SnS₂, free-standing 2D crystal, ε = +4% along the shortest lattice translation, zero transverse strain | r2SCAN+D3(BJ) | ionisation energy 7.20 eV
SnSSe, free-standing 2D crystal, under an in-plane biaxial strain of +1.2% | rev-vdW-DF2 (remark: doubtful) | ionisation energy 6.32 eV